Within DFT-r2SCAN, orthorhombic Fe3Cr [Pmmn, no. 59] is found to have a near-Fermi-level density of states (DOS, window half-width ≈ 0.2 eV) of 1.289 states/eV per atom, a polycrystalline shear modulus in the Voigt-Reuss-Hill approximation of 162.3 GPa, an isotropic Young's modulus in the Voigt–Reuss–Hill (VRH) scheme of 414.6 GPa, an isotropic Poisson ratio (VRH) of 0.277, a polycrystalline longitudinal elastic wave velocity v_l of 7.684 km s⁻¹ and a transverse acoustic velocity v_T in polycrystalline form of 4.268 km s⁻¹.

Within SevenNet-l3i5 (machine-learned potential), tetragonal FeRh8 [I4/mmm, no. 139] is found to have a lowest zone-centre optic mode frequency (negative when imaginary) of 87.36 cm⁻¹.

Within HSE06+D3(BJ), monoclinic AsS2 [C2/m, no. 12] is found to have a formation enthalpy of -0.1 eV per atom.

ilmenite-type ZnGeO3 was studied in revTPSS, where its electron effective mass equals 0.23 m_e.